First-principles data

When a neutral vacant Mg site (next to 9 Mg and 3 Ni) in NiMg5 (No. 189) (Ni-rich environment, 36 atoms per supercell) is calculated with MS-B86bl (remark: doubtful: it includes the strain energy of another functional's geometry), the defect formation enthalpy ΔHf is 1.0 eV.

When the (11-20) facet of SnPbSSe (No. 160) (slab thickness = 8.4 Å) is calculated with DFT-LDA (remark: doubtful: the cells may differ in a second way, such as a distortion that only some of them made, so their differences needn't come from the stated change), the E_vac − E_CBM is 3.6 eV.

We ran PBEsol+D3(BJ) on a neutral vacant In site (site 1 of 2) in Al3Ga2In2P7 (No. 160) (simulation box of 42 atoms) (remark: doubtful: the moment doesn't fit the electron count, so bands are partly filled on this k-mesh) and found that its total spin magnetic moment of the cell is 1.207 Bohr magnetons and its highest spin magnetic moment among all atomic sites is 0.287 Bohr magnetons.

When Co at the Mg position in Mg2Si (No. 225) (1 out of 16) is calculated with PBEsol+DMFT, the highest long-lived on-site d-electron moment in the paramagnetic (PM) phase is 1.643 Bohr magnetons and the maximum instantaneous local moment of a d shell is 1.950 Bohr magnetons.

We ran DFT (r2SCAN) on SnGe3Si2N8 (R-3m) and found that its lattice constant a is 5.788 Å and its cell parameter along the c axis is 14.29 Å.

When the (001) surface of NaPrO2 (I41/amd) (5.4 Å film) is calculated with TASK, the E_vac − E_VBM is 1.1 eV.

We ran DFT (PBEsol) on Mg at the Ga position in GaCr2C MAX phase (No. 194) (1 out of 8) and found that its density of states within about 0.4 eV of the Fermi energy is 0.859 states/eV per atom.

When the (110) facet of PdRh4Ta5 (No. 123) (slab thickness = 8.0 Å) is calculated with r2SCAN+SOC, the work function Φ is 4.4 eV.

We ran HSEsol on neutral antisite Hf on the Cu sublattice in InCuNiHf (No. 164) (simulation box of 32 atoms) and found that its density of states within about 0.4 eV of the Fermi energy is 0.398 states/eV per atom.

When the (11-20) facet of SnPbK2As2 (No. 156) (slab thickness = 10.5 Å) is calculated with hybrid DFT (HSE06), the E_surf is 0.4 J m-2.

We ran DFT (r2SCAN) on a neutral Fe vacancy in Fe2ZrO5 (Cmcm) (48-atom cell, from the pure elements) (remark: doubtful) and found that its defect formation enthalpy ΔHf is 5.4 eV.

When the (101) facet of scheelite-type ReNaO4 (slab thickness = 9.8 Å) is calculated with DFT (PBEsol), the E_vac − E_CBM is 3.4 eV.

We ran PET-OMat-S (machine-learned potential) on V6PdPtSi3Ge (No. 6) and found that its formation energy per atom is -0.4 eV/atom.

When the (010) facet of MoTa (No. 12) (slab thickness = 4.5 Å) is calculated with hybrid DFT (HSE06) (remark: doubtful: it includes the strain energy of another functional's geometry), the E_surf is 3.0 J m-2.

When the (100) surface of BaIn2Te4 (I422) (8.5 Å film) is calculated with hybrid DFT (HSE06), the E_vac − E_VBM is 6.0 eV.

When the (100) facet of Ni4GeSi (No. 31) (slab thickness = 5.6 Å) is calculated with EV93, the work function Φ is 4.3 eV.

When the (10-10) facet of Bi2Zr6Mg (No. 189) (slab thickness = 20.2 Å) is calculated with DFT (r2SCAN), the calculated band gap Eg is 0.0 eV.

We ran DFT (r2SCAN) on a neutral B interstitial in SrNiGa3 (I4mm) (25-atom cell) and found that its maximum atomic displacement in the host lattice is 0.467 Å.

We ran DFT (r2SCAN) on the (100) facet of AlZn2Sc2 (No. 127) (slab thickness = 6.7 Å) (remark: doubtful) and found that its density of states within about 0.2 eV of the Fermi energy is 0.871 states/eV per atom.

When the (001) facet of Bi2NiO6 (No. 136) (slab thickness = 4.9 Å) is calculated with DFT (r2SCAN), the net magnetic moment μ is 0.2 μB per atom.

We ran vdW-DF-C09 on WMo8 (I4/mmm) and found that its density of states within about 0.4 eV of the Fermi energy is 0.642 states/eV per atom.

When the (001) facet of low cristobalite (SiO2) (slab thickness = 7.0 Å) is calculated with DFT (r2SCAN), the E_vac − E_CBM is 4.1 eV. When SiO2 (phase not stated) is measured, the electron affinity is 0.9 eV.

When Fe4Pd5 (I4/mmm) is calculated with EAM (force field), the average volume per atom is 13 Å3/atom.

We ran BEEF-vdW on the (001) facet of WTa10 (No. 12) (slab thickness = 18.5 Å) and found that its work function Φ is 4.2 eV.

We ran DFT (r2SCAN) on the (101) surface of Y2NiAl4Si2 (I4/mmm) (8.0 Å film) (remark: doubtful) and found that its density of states within about 0.2 eV of the Fermi energy is 0.456 states/eV per atom.

When a neutral Te-on-Ti antisite in TiMoSe3Te (P3m1) (24-atom cell, from the pure elements) is calculated with r2SCAN+D3(BJ), the defect formation enthalpy ΔHf is 4.8 eV.

When a neutral vacant Cd site (next to 4 S) in Cd5S4Se (No. 82) (supercell size: 30 atoms, reference: pure elements) is calculated with DFT (PBEsol) (remark: doubtful), the defect formation enthalpy ΔHf is 4.0 eV.

We ran r2SCAN+D3(BJ) on Bi at the Hf position in HfCl2Br2 (No. 13) (1 out of 6) and found that its total spin magnetic moment of the cell is 1 Bohr magnetons and its highest spin magnetic moment among all atomic sites is 0.175 Bohr magnetons.

When Cu4Sr2GeP3 (No. 115) is calculated with DFT (r2SCAN), the density of states within about 0.4 eV of the Fermi energy is 0.290 states/eV per atom.

We ran HSE12s on the (010) facet of SnAu2SrSe4 (No. 23) (slab thickness = 11.8 Å) and found that its E_vac − E_VBM is 5.5 eV.

We ran hybrid DFT (HSE06) on Al at the Si position in EuKSiS4 (No. 11) (1 out of 4) (remark: doubtful) and found that its total spin magnetic moment of the cell is 26.5 Bohr magnetons.

We ran HISS on Cd5Sc6Si (No. 65) and found that its density of states within about 0.4 eV of the Fermi energy is 0.486 states/eV per atom.